Simulation summary

Calculations on tetragonal Ba5In2Bi in I4/mcm with r2SCAN yield an electrons per atom (filled shells, Ba 5p) of 6.0, a band centre from the Fermi level (filled shells, Ba 5p) of -14.47 eV, an electrons per atom (filled shells, In 5s) of 1.5, a band centre from the Fermi level (filled shells, In 5s) of -5.01 eV, an electrons per atom (filled shells, In 5p) of 3.2 and a band centre from the Fermi level (filled shells, In 5p) of -0.96 eV.
With r2SCAN, we obtain for CaPd9Bi2 in P4/mmm a states at the Fermi level of 0.26 per eV per atom.
With r2SCAN, we obtain for hexagonal MnNi3 in P63/mmc an interband ε2 (3 eV) of 18 and an interband ε2 (5 eV) of 7.1.
Calculations on cubic Ba6Sr2RhAu in Fm-3m with r2SCAN yield an energy of formation of -0.26 eV per atom.
Calculations on Sr3Pd7Ga2 in R-3m with r2SCAN yield a volume of 19.5 Å³ per atom.
With r2SCAN+rVV10, we obtain for orthorhombic C10H10AgBF4N4S in P21212 a mean electron mass of 6.20 electron masses.
Calculations on trigonal BaLaAu2Sn2 in P-3m1 with r2SCAN yield a reflectance (450 nm) of 36 %, a reflectance (550 nm) of 38 %, a reflectance (633 nm) of 50 % and a reflectance (650 nm) of 52 %.
With r2SCAN+rVV10, we obtain for Rb2Hg2SnI4 in I4/mmm a field gradient Vzz (I) of 22.5 ×10²¹ V/m², a field gradient's asymmetry (I) of 0.23, a quadrupole coupling size (I) of 375 MHz and a highest NQR line (I) of 111 MHz.
Calculations on monoclinic C3H8NO6PZn in P21/c with r2SCAN with spin–orbit coupling yield a r2SCAN gap with the coupling of 5.50 eV.
With r2SCAN, we obtain for FePd2Se2 in Ibam a mean Bader basin volume (Fe) of 10.6 Å³, a mean Bader basin volume (Pd) of 16.7 Å³ and a mean Bader basin volume (Se) of 19.8 Å³.
With r2SCAN+U, we obtain for Ag4NiF6 in P4/mnc a volume of 13.8 Å³ per atom.
Calculations on triclinic CaFe2CmO6 in P-1 with r2SCAN+U yield an electrons per atom (filled shells, O 2p) of 5.1 and a band centre from the valence band top (filled shells, O 2p) of -2.99 eV.
With r2SCAN, we obtain for orthorhombic MoPdPt in Pnma a unscreened plasma energy of free electrons of 5.36 eV, a least unscreened plasma energy over polarisations of 3.78 eV, a sunlight absorbed by an opaque piece of 35 %, a daylight through a 10 nm film of 11 %, a width of hyperbolic range of 0.00 eV and a mean interband ε2 from 800 to 2500 nm of 47.
With r2SCAN+rVV10, we obtain for trigonal W2MoSe2S4 in P3m1 an energy of formation of -0.82 eV per atom.
With r2SCAN, we obtain for tetragonal MgTi2Rh5B2 in P4/mbm a net moment of 0.00 μB per atom.
Calculations on tetragonal Cs4AgCd3F12 in I4/mmm with r2SCAN yield a volume of 17.9 Å³ per atom.